Calculated properties

rev-vdW-DF2//r2SCAN+rVV10 gives the reaction SiH2Cl* → SiH2* + Cl* (decomposition of an adsorbed fragment; the group's Cl moves to a surface Si atom that is three or more bonds from its site, and its Si atom bonds to a surface Si atom that is two bonds from its site) at the two atoms of one dimer (Si-SiH2Cl and Si-Cl) on otherwise clean silicon(001)-2×1, strained by −1.5% in-plane (A = 2.29 nm² per surface cell) (remark: r2SCAN+rVV10 missed its lab check on barriers; a state with two lone dangling bonds may have a lower, spin-polarized form; the reference surface relaxed to a lower form) a forward activation energy of 0.42 eV and an Ea,rev of 0.67 eV.

HSE06-D3(BJ)//r2SCAN+rVV10 with a ωB97M-V cluster correction gives the reaction O-AlMeCl* + N2H4 → O-AlCl(NHNH2)* + CH4 (co-reactant's ligand exchange; following O-H* + AlMe2Cl → O-AlMeCl* + CH4; the grafted Al is bonded to one O and one OH of the surface) on α-cristobalite SiO2(101) with 4.9 single silanols per nm² (1.63 nm² cell) (remark: not checked against measurements; includes a rearrangement of the surface) a binding energy of the reactant to the surface (negative if bound) of -1.27 eV.